First-principles data

Compound  Symmetry  System  Theory  Minimum Zr–Zr nearest-neighbor distance [Å]  Minimum interatomic distance r<sub>min</sub> for Zr-Cu pairs [Å]  Minimum Cu–Cu nearest-neighbor distance [Å]
Cu  Fm-3m, No. 225  randomly placed Zr atoms on Cu sites, N<sub>defects</sub>/N<sub>sites</sub> = 2.9/100  GGA-PBEsol  2.82  2.52  2.41